DFT results

formula  system  theory  result
layered hexagonal GaN alloyed with Zn and Sn (25% and 25% of the cation sublattice, respectively), flat layers imposed  stress-free, one quasi-random Ga24Zn12Sn12N48 cell  r2SCAN+rVV10  ECN(Ga) 3.5; average bond length of Ga 1.953 angstrom; ECN(Zn) 3.3; average bond length of Zn 2.006 angstrom; ECN(Sn) 4.3; average bond length of Sn 2.091 angstrom
wz-GaN with a cation-site Cr concentration of 16.7%  stress-free, one quasi-random Ga40Cr8N48 cell  r2SCAN+rVV10  ECN(Ga) 4.0; average bond length of Ga 1.945 angstrom; ECN(Cr) 4.0; average bond length of Cr 1.957 angstrom; ECN(N) 4.0; average bond length of N 1.947 angstrom
layered hexagonal (held flat) GaN with Li on 2.08% of the cation sites and Hf on 4.17% of the cation sites  stress-free, one quasi-random Ga45Hf2LiN48 cell  r2SCAN+rVV10  ECN(Ga) 3.5; average bond length of Ga 1.942 angstrom; ECN(Hf) 4.4; average bond length of Hf 2.072 angstrom; ECN(Li) 3.4; average bond length of Li 2.016 angstrom
layered hexagonal (held flat) GaN with Sr on 12.5% of the cation sites and Hf on 12.5% of the cation sites  stress-free, one quasi-random Ga36Sr6Hf6N48 cell  r2SCAN+rVV10  ECN(Ga) 3.6; average bond length of Ga 1.968 angstrom; ECN(Hf) 4.6; average bond length of Hf 2.106 angstrom; ECN(Sr) 4.7; average bond length of Sr 2.404 angstrom
layered hexagonal (held flat) GaN with Be on 12.5% of the cation sites and Ti on 12.5% of the cation sites  stress-free, one quasi-random Ga36Be6Ti6N48 cell  r2SCAN+rVV10  ECN(Ga) 3.6; average bond length of Ga 1.936 angstrom; ECN(Ti) 3.9; average bond length of Ti 1.940 angstrom; ECN(Be) 3.1; average bond length of Be 1.765 angstrom
wurtzite GaN co-doped with Zn (8.33% of cation sites) and Zr (8.33% of cation sites)  (0001) film at +2% biaxial strain, one quasi-random Ga40Zn4Zr4N48 cell  r2SCAN+rVV10  ECN(Ga) 4.0; average bond length of Ga 1.967 angstrom; ECN(Zn) 4.0; average bond length of Zn 2.059 angstrom; ECN(Zr) 4.0; average bond length of Zr 2.076 angstrom